First-principles data

When Ag2Ca4In in P63/mmc, hexagonal is calculated with r2SCAN meta-GGA, the absorptive part of the interband relative permittivity at 0.5 eV is 80, the absorptive part of the interband relative permittivity at 0.75 eV is 60, the absorptive part of the interband relative permittivity at 1 eV is 48, the absorptive part of the interband relative permittivity at 1.25 eV is 24, the absorptive part of the interband relative permittivity at 1.5 eV is 16 and the absorptive part of the interband relative permittivity at 2 eV is 7.4.
When LaZn2Al6 in P4/mmm is calculated with r2SCAN meta-GGA, the absorptive part of the interband relative permittivity at 3 eV is 14 and the absorptive part of the interband relative permittivity at 5 eV is 3.6.
We ran r2SCAN meta-GGA on AsC2Nb4Sn in P-6m2, hexagonal and found that its absorptive part of the interband relative permittivity at 0.5 eV is 64, its absorptive part of the interband relative permittivity at 0.75 eV is 57, its absorptive part of the interband relative permittivity at 1 eV is 29, its absorptive part of the interband relative permittivity at 1.25 eV is 27, its absorptive part of the interband relative permittivity at 1.5 eV is 27 and its absorptive part of the interband relative permittivity at 2 eV is 20.
We ran r2SCAN meta-GGA on Al2SiSnSr in P3m1, trigonal and found that its absorptive part of the interband relative permittivity at 0.5 eV is 6.0, its absorptive part of the interband relative permittivity at 0.75 eV is 3.5, its absorptive part of the interband relative permittivity at 1 eV is 3.7, its absorptive part of the interband relative permittivity at 1.25 eV is 4.2, its absorptive part of the interband relative permittivity at 1.5 eV is 4.7 and its absorptive part of the interband relative permittivity at 2 eV is 13.